DFT results

With DFT-r2SCAN, we obtain for Pd$_3$Cu$_2$Zn (P-3m1, No. 164) a lightness in the CIE L*a*b* color space of 83, an a* (CIELAB colour) of -1, a b* of 7 and a CIELAB chroma C* of 7.
Calculations on BaIrN (P4$_2$/mmc, No. 131) with DFT-r2SCAN yield a Ba 5p orbital occupancy per atom of 6.0, a DOS-weighted average of E − E$_F$ over occupied Ba 5p states of -13.08 eV, an Ir 5d orbital occupancy per atom of 7.7, a DOS-weighted average of E − E$_F$ over occupied Ir 5d states of -2.38 eV, a N 2p orbital occupancy per atom of 4.2 and a DOS-weighted average of E − E$_F$ over occupied N 2p states of -4.52 eV.
Calculations on Rb$_3$ZnMn$_2$F$_9$ (P-3m1, No. 164) with r2SCAN+U yield an average Rb Bader charge of 0.90 e, an average Zn Bader charge of 1.51 e, an average Mn Bader charge of 1.64 e and an average F Bader charge of -0.83 e.
Calculations on HfRu$_6$Al$_5$ (Immm, No. 71) with DFT-r2SCAN yield an Im ε$_{inter}$ at ħω = 0.5 eV of 87, an Im ε$_{inter}$ at ħω = 0.75 eV of 45, an Im ε$_{inter}$ at ħω = 1 eV of 26, an Im ε$_{inter}$ at ħω = 1.25 eV of 14, an Im ε$_{inter}$ at ħω = 1.5 eV of 9.1 and an Im ε$_{inter}$ at ħω = 2 eV of 7.5.
Calculations on Ti$_2$VS$_6$ (P-1, No. 2) with r2SCAN+rVV10 yield an avg. Bader vol. (Ti) of 8.6 Å^3, an avg. Bader vol. (V) of 8.8 Å^3 and an avg. Bader vol. (S) of 23.9 Å^3.
Calculations on Cs2Ga6Ge3S14 (P-3m1) with r2SCAN+rVV10 yield an average Cs Bader charge of 0.84 e, an average Ga Bader charge of 1.29 e, an average Ge Bader charge of 1.01 e and an average S Bader charge of -0.89 e.
With DFT-r2SCAN, we obtain for Ba$_2$LaZn$_6$ (P6/mmm, No. 191) a Zn 3d orbital occupancy per atom of 10 and a DOS-weighted average of E − E$_F$ over occupied Zn 3d states of -7.36 eV.
Calculations on Sc$_2$Co$_3$Si (R-3m, No. 166) with DFT-r2SCAN yield a ratio of absorption cross-section to particle volume for a small sphere suspended in water at wavelengths of 400 to 700 nm of 17 μm²/μm³ and a ratio of absorption cross-section to particle volume for a small sphere suspended in water at wavelengths of 700 to 1350 nm of 4.3 μm²/μm³.